First-principles data

crystal; space group; case; theory; result
Al4CO4; Cmc2_1, #36; point defect Mo_Al (site 1 of 3), 1 of 24 replaced; GGA-PBEsol; "unit cell dimension a 5.779 Å; b-axis length 8.632 Å; c lattice constant 9.103 Å; ⟨dNN⟩ (dopant site, 4-fold coordination) 2.016 Å; relative variation of the volume per atom 1.094 %"
Bi2AlZr3Hf3; P-62m, #189; -; r²SCAN; "unit cell dimension a 7.605 Å; c lattice constant 4.060 Å"